Simulation summary

KBa4SiS4 (Pban)
functional: r2SCAN
formation energy: -1.95 eV per atom